Calculated properties

Task: estimate the HSE result for P$_\text{Ti}$ in Pb$_2$ZrTiO$_6$ (lead zirconate titanate 50/50) (R3m, No. 160) (remark: the host's gap is unsure; this method missed its lab check).
Answer: E(+1/-1) - E$_{VBM}$ 2.73 eV and E$_{CBM}$ - E(+1/-1) 1.20 eV

Task: estimate the r²SCAN result for Ru on Al's site in α-Al2O3 (R-3c) (net spin 1 μB at charge -4 and 0 μB at charge -5) (remark: one charge is never the lowest (negative U); an unsure charge correction; this method missed its lab check).
Answer: E(-4/-5) - E$_{VBM}$ 6.77 eV and E$_{CBM}$ - E(-4/-5) 0.38 eV

Q: What does DD-RSH-CAM give for C$_\text{i}$ in tetragonal lead(II) titanate (remark: a lower state may be missing; this method missed its lab check)?
A: The E(+4/+3) - E$_{VBM}$ is 2.46 eV, the E$_{CBM}$ - E(+4/+3) is 1.42 eV, the E(+3/-1) - E$_{VBM}$ is 2.65 eV, the E$_{CBM}$ - E(+3/-1) is 1.23 eV, the E(-1/-2) - E$_{VBM}$ is 2.85 eV and the E$_{CBM}$ - E(-1/-2) is 1.03 eV.

Task: estimate the r2SCAN with HSE06 band edges result for Cr on Ga's site in GaAl7N8 (Cm) (an ordered alloy) (remark: less sure for a partly filled d or f shell; a charge may not be stable; the host's gap may be too narrow; this method missed its lab check).
Answer: E(-1/-2) - E$_{VBM}$ 5.05 eV and E$_{CBM}$ - E(-1/-2) 0.18 eV

Q: What does r²SCAN give for Ir$_\text{C}$ in C (carbon) (Fd$\bar{3}$m, No. 227) (ground-state configuration in each charge state)?
A: The E(+1/0) - E$_{VBM}$ is 2.69 eV, the pressure coefficient of the (+1/0) transition level relative to the valence band maximum is 4 meV/GPa and the pressure coefficient of the (+1/0) transition level relative to the conduction band, as depth below the CBM is 2 meV/GPa.

Q: What does rev-vdW-DF2 give for gold adatom on a free-standing trigonal-prismatic (2H) MoSe$_2$ monolayer (remark: such values missed their lab check)?
A: The E(+1/0) - E$_{VBM}$ is 0.04 eV, the E$_{CBM}$ - E(+1/0) is 1.45 eV, the defect level ε(+1/0) with respect to the vacuum level is -5.49 eV, the E(0/-1) - E$_{VBM}$ is 1.15 eV, the E$_{CBM}$ - E(0/-1) is 0.34 eV and the defect level ε(0/-1) with respect to the vacuum level is -4.38 eV.

Q: What does HSE give for Sb$_\text{P}$ in zincblende aluminum monophosphide (remark: not converged with the cell's size)?
A: The E(+1/0) - E$_{VBM}$ is 0.15 eV and the E$_{CBM}$ - E(+1/0) is 2.13 eV.

Task: estimate the dielectric-dependent range-separated hybrid r2SCAN result for C adsorbed on free-standing monolayer 1T-PtSe$_2$ (remark: the same atoms are lower as another defect; such values missed their lab check).
Answer: E(+1/0) - E$_{VBM}$ 0.85 eV, E$_{CBM}$ - E(+1/0) 1.62 eV, defect level ε(+1/0) with respect to the vacuum level -5.59 eV, E(0/-1) - E$_{VBM}$ 1.94 eV, E$_{CBM}$ - E(0/-1) 0.54 eV and defect level ε(0/-1) with respect to the vacuum level -4.50 eV

Task: estimate the r2SCAN with HSE06 band edges result for Co$_\text{i}$ in m-hafnium(IV) oxide (remark: a lower state may be missing; less sure for a partly filled d or f shell; a charge may not be stable; an unsure finite-size correction; the carriers may be the host's own; the host's gap may be too narrow).
Answer: E(+4/+3) - E$_{VBM}$ 0.08 eV and E$_{CBM}$ - E(+4/+3) 5.60 eV

Task: estimate the HSE result for S$_\text{Si}$ in diamond cubic elemental silicon (ground-state configuration in each charge state).
Answer: E(+2/+1) - E$_{VBM}$ 0.52 eV, pressure coefficient of the (+2/+1) transition level relative to the valence band maximum -2 meV/GPa and pressure coefficient of the (+2/+1) transition level relative to the conduction band, as depth below the CBM -16 meV/GPa
In the lab, Si (Fd-3m) shows a defect level below the conduction band of 613.6 meV (for S, double donor, S+ state (one electron bound)).

Q: What does HSE give for Si$_\text{O}$ in hexagonal lanthanum sesquioxide (P$\bar{3}$m1, No. 164) (2d site, 4 La + 3 O neighbours, mean distance 2.60 Å) (remark: r2SCAN misplaces the host's 4f levels; an unsure finite-size correction; the host's gap may be too narrow)?
A: The E(+6/+4) - E$_{VBM}$ is 3.04 eV and the E$_{CBM}$ - E(+6/+4) is 2.23 eV.

Q: What does DD-RSH-CAM give for Cl$_\text{O}$ in α-tellurium(IV) oxide (P4$_1$2$_1$2, No. 92) (remark: the host's gap may be too wide; this method missed its lab check)?
A: The E(+1/-1) - E$_{VBM}$ is 3.34 eV and the E$_{CBM}$ - E(+1/-1) is 1.59 eV.